Cu3AgZn2Sn2S8 [P1, no. 1]
functional: DFT (r2SCAN)
avg. distance from Ag to its 4 NNs: 2.526 angstrom

Cu3AgSi2Se6 [P1, no. 1]
functional: DFT (r2SCAN)
avg. distance from Ag to its 4 NNs: 2.605 angstrom

CuAg3Si2S2Se4 [P1, no. 1]
functional: hybrid DFT (HSE06)
avg. distance from Ag to its 4 NNs: 2.654 angstrom

Cu3AgGe2S6 [P1, no. 1]
functional: DFT (r2SCAN)
avg. distance from Ag to its 4 NNs: 2.502 angstrom

AgAuCu4Ga2Te8 [Imm2]
functional: DFT (r2SCAN)
avg. distance from Ag to its 4 NNs: 2.710 angstrom

AgAuSnS2Te [Cc, no. 9]
functional: DFT (PBEsol)
avg. distance from Ag to its 4 NNs: 2.630 angstrom
avg. distance from Au to its 4 NNs: 2.658 angstrom

Ag2GeS3 [Cc]
functional: DFT (r2SCAN)
avg. distance from Ag to its 4 NNs: 2.554 angstrom